First-principles data

formula & case & theory & remark & core-level Cu 2p3/2 binding energy (from the Fermi level, calibrated to one measured line) [eV] & core-level Cu 2p3/2 binding-energy shift (relative to the substrate's own line) [eV] & initial-state part of the Cu 2p3/2 shift (relative to the substrate's own line) [eV] & final-state (screening) part of the Cu 2p3/2 shift (relative to the substrate's own line) [eV] \\
\hline
uncovered (111) face of copper & surface Cu atom (bonded to H and 9 Cu; level with the adsorbate-free surface's top heavy atom; one of 2 alike) beside reacted AlH3(NMe3) (split into C3H11AlN (on Cu) and H (on Cu)), θ = 1.14 nm⁻² & r2SCAN ΔSCF on r2SCAN+rVV10 geometries & its lab check passed, but had no case like this; other products may be lower & 932.73 & -0.08 & -0.17 & 0.09 \\